According to TASK, Ga6As5Sb (P3m1, trigonal) has a hole effective mass m_h* harmonically averaged over directions of 0.182 m_0. According to rVV10, MgTl2Te4 (R-3m, rhombohedral) has a bulk modulus B_0 of 27 GPa. At the r2SCAN level, Sr3Al2SnGe (Imm2) shows a DOS within ~0.2 eV of E_F of 0.271 states/eV per atom. At the r2SCAN level, Sn2CuIn (P4/mmm, tetragonal) shows a DOS within ~0.2 eV of E_F of 0.420 states/eV per atom.